Relaxed structures from a DFT study of one N atom on free-standing monolayer h-BN with a divacancy

They can include metastable forms, forms that only their symmetry keeps from distorting, and reference structures, such as a clean host or a free molecule. Many lattices were held, and may come from another functional. Learned potentials proposed many of the starting structures, and made any amorphous part.

A sheet (35 B and 36 N atoms, net moment 1 μB), relaxed in r2SCAN+rVV10:
71
Lattice="14.9898 0 0 -7.4949 12.9816 0 0 0 14" pbc="T T F"
B 1.798 0.108 6.635
B 4.37 0.332 6.627
N -4.353 8.293 6.626
B -3.088 8.988 6.622
B 9.392 9.03 6.62
N -3.067 10.425 6.587
N -5.566 10.464 6.585
B -4.301 11.137 6.574
B -1.834 11.161 6.628
B 8.3 11.37 6.633
N -4.351 12.569 6.589
N -1.864 12.604 6.636
B 6.865 0.358 6.685
N 1.776 1.618 6.734
N 4.334 1.769 6.661
N 6.838 1.804 6.695
B 3.045 2.421 6.705
B 5.581 2.515 6.682
B 8.079 2.539 6.737
N 3.082 3.895 6.733
N 5.591 3.962 6.697
N 8.086 3.985 6.722
B 4.335 4.665 6.717
B 6.838 4.706 6.701
B 9.335 4.714 6.732
N -3.126 6.13 6.713
N 4.371 6.13 6.729
N 6.858 6.158 6.693
N 9.351 6.156 6.685
B -1.859 6.828 6.711
B 3.127 6.849 6.749
B 5.623 6.894 6.716
B 8.107 6.89 6.675
B 10.617 6.857 6.674
N -1.843 8.269 6.666
N 0.653 8.277 6.733
N 8.129 8.343 6.654
N 5.662 8.364 6.732
B -0.594 8.997 6.69
B 6.921 9.133 6.702
N -0.588 10.442 6.673
N 6.981 10.634 6.732
B 0.651 11.177 6.721
N 0.623 12.623 6.726
B 9.351 0.377 6.786
N 9.326 1.821 6.799
N 0.597 3.884 6.816
N -1.902 3.963 6.823
N 10.58 3.993 6.793
B -0.632 4.65 6.804
B 1.847 4.632 6.766
B 11.843 4.694 6.776
N -0.614 6.098 6.756
N 1.877 6.095 6.759
B 0.637 6.826 6.75
N 3.155 8.307 6.76
B 1.901 9.016 6.753
B 4.407 9.065 6.767
N 1.906 10.463 6.763
N 4.429 10.522 6.819
B 3.151 11.203 6.81
N 3.111 12.646 6.831
B 0.569 2.413 6.873
B 13.043 2.536 6.947
B 10.559 2.558 6.861
B 5.69 11.282 6.875
B 11.819 0.417 6.952
N 11.795 1.844 6.982
N -0.733 1.773 7.055
N 5.592 12.729 7.058
N 14.242 0.431 7.426

A sheet (35 B and 36 N atoms, net moment 3 μB), relaxed in r2SCAN+rVV10:
71
Lattice="14.9898 0 0 -7.4949 12.9816 0 0 0 14" pbc="T T F"
B 1.807 0.086 5.805
B 4.37 0.324 5.832
B 6.862 0.363 5.846
B 9.35 0.399 5.85
B 11.837 0.48 5.837
N -0.883 1.581 5.81
N 1.749 1.57 5.791
N 4.311 1.762 5.817
N 6.812 1.811 5.841
B 0.473 2.248 5.799
B 3.015 2.402 5.799
B 5.554 2.519 5.823
B 12.998 2.489 5.836
B 8.044 2.555 5.847
N 0.537 3.785 5.802
N -1.925 3.935 5.836
N 3.051 3.875 5.792
N 5.562 3.969 5.811
N 8.054 4.004 5.839
B -0.656 4.606 5.819
B 1.799 4.578 5.796
B 4.306 4.667 5.797
B 6.809 4.722 5.819
B 9.304 4.736 5.844
B 11.824 4.684 5.845
N -3.133 6.123 5.84
N -0.619 6.068 5.822
N 1.86 6.067 5.798
N 4.354 6.14 5.791
N 6.838 6.179 5.807
N 9.332 6.176 5.832
B -1.859 6.811 5.834
B 0.63 6.81 5.813
B 3.113 6.856 5.794
B 5.606 6.919 5.795
B 8.09 6.911 5.816
B 10.611 6.857 5.837
N -4.35 8.293 5.837
N -1.834 8.257 5.84
N 0.664 8.271 5.82
N 3.17 8.336 5.798
N 5.663 8.401 5.789
N 8.124 8.366 5.809
B -3.078 8.979 5.844
B -0.583 8.99 5.835
B 1.911 9.03 5.814
B 9.399 9.034 5.825
B 4.429 9.133 5.795
B 6.922 9.168 5.795
N -3.051 10.415 5.85
N -0.573 10.44 5.843
N -5.549 10.466 5.828
N 1.929 10.482 5.824
N 4.485 10.623 5.802
N 7.01 10.681 5.788
B -4.281 11.125 5.839
B -1.82 11.157 5.848
B 0.666 11.185 5.839
B 3.177 11.246 5.821
B 5.784 11.446 5.798
B 8.323 11.373 5.804
N -4.344 12.553 5.831
N -1.863 12.601 5.846
N 0.625 12.632 5.847
N 3.124 12.68 5.839
N 5.683 12.954 5.809
N 9.287 1.84 5.859
N 11.726 1.884 5.858
B 10.506 2.588 5.86
N 10.544 4.017 5.855
N -6.987 12.65 8.212
